formula & symmetry & theory & result \\
\hline
Pb7C2 & P21/m & PET-MAD, harmonic, on a structure that the potential relaxed and DFT didn't & wavenumber of the lowest-lying q = 0 optical phonon computed with an ML potential (negative for an unstable mode) 6 cm-1; highest Γ-point phonon frequency without LO-TO splitting (machine-learning potential) 1622 cm-1; lowest cell-doubling zone-boundary phonon frequency (MLIP, imaginary modes shown as negative) 3 cm-1; most negative phonon frequency (MLIP, 0 if no imaginary modes) 0 cm-1; highest phonon frequency from a machine-learned interatomic potential 1648 cm-1; first moment of the normalised phonon DOS from a machine-learned potential 238 cm-1 \\
monoclinic Al$_{2}$CoSi$_{2}$ & #12 & DFT (r2SCAN) & E$_{form}$ -0.2 eV/atom \\